Formula & Symmetry & System & Functional & Remark & Result & experimental value \\
\hline
AlIr$_{3}$Y$_{2}$ & R$\bar{3}$m, #166 & - & phonons alone in PBEsol, at 300 K, with spin-orbit coupling & - & phonon-limited resistivity at 300 K, with spin-orbit coupling 42.14 μΩ cm; mean free path of electrons at 300 K, with spin-orbit coupling 4.4 nm & - \\
Nb3P & I-4 & - & phonons alone in r2SCAN, at 300 K & - & mean free path of electrons at 300 K 1.3 nm; phonon-limited resistivity at 300 K 260.82 μΩ cm & - \\
scheelite-type TcRbO$_{4}$ & I4$_{1}$/a, #88 & - & r²SCAN & - & density 3.67 g/cm³; energy above competing phases -154 meV/atom; cohesive energy 4.91 eV/atom & - \\
VCu$_{3}$Te$_{4}$ & P$\bar{4}$3m, #215 & - & derived from AMSET without the carriers' screening of phonons (r2SCAN's bands fitted to HSE06's, with spin-orbit coupling), and from the phonons' Boltzmann equation (r2SCAN) & - & peak figure of merit with holes at 600 K for the lattice scaled from 300 K 0.55 & - \\
AlZn$_{3}$Ti$_{4}$ & Pmmm, #47 & - & r²SCAN & - & root-mean-square Fermi velocity 4.67 10⁵ m/s; plasma frequency along a 3.00 eV; plasma frequency along b 4.68 eV; plasma frequency along c 4.35 eV & - \\
MoHf$_{3}$N$_{6}$ & Cmc2$_{1}$, #36 & - & r²SCAN & - & formation energy -1.41 eV/atom & - \\
Ga$_{2}$GeO$_{5}$ & P$\bar{1}$, #2 & - & r²SCAN & - & formation energy -1.97 eV/atom & - \\
PrBi$_{3}$Se$_{6}$ & P2$_{1}$/m & - & r2SCAN+rVV10 & 4f moments left out & net magnetic moment 0.00 μB/atom & - \\
Hf$_{2}$Si & I4/mcm, #140 & - & r²SCAN & - & density 11.50 g/cm³; energy above competing phases -77 meV/atom; states at Fermi level 0.382 per eV per atom & density = 11.49 g/cm³ (Al2Cu type) \\
Hg3CdTe4 & P-43m & - & HSE06 & - & calculated least direct gap 0.27 eV & - \\
ZnCd$_{2}$Te$_{2}$Se & Cmc2$_{1}$, #36 & - & r²SCAN & - & formation energy -0.63 eV/atom & - \\
InCo$_{2}$Y$_{2}$ & Cmmm, #65 & - & r2SCAN, for the best-conducting or the mean polarisation & above a zero of ε1 at 1.04 eV that is too damped to count & energy of the lowest plasmon for the best-conducting or the mean polarisation 13.17 eV & - \\
Sc2TiPt3 & Immm & - & revTPSS & - & net magnetic moment 0.00 μB/atom & - \\
In$_{8}$Ba$_{8}$O$_{19}$ & Cm, #8 & - & r2SCANh & without LO-TO splitting & highest zone-center phonon frequency 662 cm-1 & - \\
Zn$_{3}$MgTe$_{4}$ & I$\bar{4}$2m, #121 & - & Boltzmann equation in r2SCAN & - & share of the lattice thermal conductivity that is tunnelling between modes at 300 K by the Boltzmann equation in r2SCAN 0.86 %; ratio of the best direction's lattice thermal conductivity to the worst's at 300 K by the Boltzmann equation in r2SCAN 1.06; lattice thermal conductivity in its worst direction at 300 K by the Boltzmann equation in r2SCAN 11.96 W/(m K); mean width of the phonons, as a share of their frequency, at 300 K by the Boltzmann equation in r2SCAN 0.99 %; mean lattice thermal conductivity at 300 K by the Boltzmann equation in r2SCAN 12.45 W/(m K) & - \\
LiNbO3-type ZnTiO3 & R3c & - & r2SCAN+rVV10 & - & bulk modulus 203 GPa & - \\
BiLa$_{3}$O & Pm$\bar{3}$m, #221 & - & r2SCAN+rVV10 & - & formation energy -1.71 eV/atom & - \\
PbCaTe$_{2}$ & R$\bar{3}$m, #166 & - & r2SCAN+rVV10 with the gap of HSE06, with independent particles & - & highest principal long-wave refractive index 3.12; energy of the single oscillator that stands for its dispersion 4.0 eV & - \\
Y$_{5}$Te$_{8}$ & C2/m, #12 & (31$\bar{1}$)-oriented surface & r2SCAN+rVV10 & - & surface energy 0.49 J/m2 & - \\
SnSi$_{2}$S$_{6}$ & C2/c, #15 & - & strained cells' levels (r2SCAN, without spin-orbit coupling) & - & holes' deformation potential 0.8 eV & - \\
ordered HgTe0.25Se0.25S0.5 & I-42m & - & r2SCAN+rVV10 & - & formation energy -0.18 eV/atom & - \\
V3GaC2 & P63/mmc & (10-10) surface & r²SCAN & - & surface energy 2.02 J/m2 & - \\
ThAsSe & P4/nmm, #129 & - & r²SCAN & - & volume 24.4 Å³/atom & - \\
Al$_{5}$Cu$_{3}$Sc$_{2}$ & Cmc2$_{1}$, #36 & (151)-oriented surface & r²SCAN & - & surface energy 1.64 J/m2 & - \\